Computed values

Task: estimate the PET-MAD-S 1.6 (machine-learned potential) result for Fr2KYCl6 (space group Fm-3m, cubic).
Answer: lowest optical phonon at the zone centre (negative if imaginary) 11.76 cm⁻¹